Calculated properties

DFT-r2SCAN gives the (10-10) surface of BaPt3In2 (P6/mmm) a surface energy σ of 0.89 J/m².
r2SCAN+U+rVV10 gives orthorhombic nickel tellurite (100) (Pnma) a surface energy σ of 0.80 J/m².